DFT-PBE gives the LiBaBi(11-20) surface in #187 (7.3-Å-thick slab) (remark: doubtful: it includes the strain energy of another functional's geometry) an E_surf of 0.62 J/m^2.
DFT-PBE predicts that the LiAgCl₂(11-20) surface in #166 (5.6-Å-thick slab) (remark: doubtful: it includes the strain energy of another functional's geometry) has an E_surf of 0.24 J/m^2.
DFT-PBEsol gives the CuPt-ordered In₀.₅Ga₀.₅Sb(11-20) surface in #160 (11.2-Å-thick slab) an E_surf of 0.46 J/m^2.
vdW-DF-cx predicts that the NiRu(110) surface in #123 (10.9-Å-thick slab) (remark: doubtful: it includes the strain energy of another functional's geometry) has an E_surf of 3.13 J/m^2.
DFT-PBE predicts that the (11-20) surface of CuCrS2 in R3m (3.5 Å film) (remark: doubtful: it includes the strain energy of another functional's geometry) has an E_surf of 0.41 J/m^2.
SCAN predicts that the (100) surface of B3NP2 in Imm2 (7.5 Å film) (remark: doubtful: it includes the strain energy of another functional's geometry) has an E_surf of 1.25 J/m^2.
DFT (LDA) predicts that the MgFe₂O₃(001) surface in #139 (6.4-Å-thick slab) (remark: doubtful: it includes the strain energy of another functional's geometry) has an E_surf of 1.48 J/m^2.
DFT (LDA) gives the hexagonal close-packed lead(10-10) surface (17.9-Å-thick slab) (remark: doubtful: it includes the strain energy of another functional's geometry) an E_surf of 0.44 J/m^2. In the lab, Pb (Fm-3m) shows a mean surface energy of 0.62 J/m² (high temperature, printed temperature unit doubtful).